Simulation summary

- Mg$_{2}$RuGa$_{3}$ (space group R$\bar{3}$m), neutral gallium-on-ruthenium antisite defect, supercell of 24 atoms: optB88-vdW N(E) within ~0.4 eV of E$_{F}$ 0.367 states/eV per atom
- Sc$_{5}$Co$_{2}$As (space group Fmmm), neutral arsenic-on-cobalt antisite defect, supercell of 32 atoms: r2SCAN+rVV10 N(E) within ~0.4 eV of E$_{F}$ 0.852 states/eV per atom